First-principles data

We ran r2SCAN + Boltzmann transport on Nb<sub>3</sub>B<sub>4</sub> [Immm] (remark: this method missed its lab check) and found that its phonon-limited electrical resistivity along a at 373 K is 10.9 μΩ·cm, its electron-phonon resistivity at 373 K along [010] is 14.3 μΩ·cm, its electrical resistivity due to phonon scattering at 373 K, current along c is 15.6 μΩ·cm and its directionally averaged electron-phonon resistivity at 373 K is 13.3 μΩ·cm.

We ran RPBE + Boltzmann transport on TaIr [Pmma] (remark: the same calculation in r2SCAN missed its lab check; the phonons aren't converged; the lattice has imaginary phonons at 295 K in one or more functionals) and found that its phonon-limited electrical resistivity along a at 373 K is 77.4 μΩ·cm, its electron-phonon resistivity at 373 K along [010] is 43.3 μΩ·cm, its electrical resistivity due to phonon scattering at 373 K, current along c is 43.7 μΩ·cm and its directionally averaged electron-phonon resistivity at 373 K is 50.9 μΩ·cm.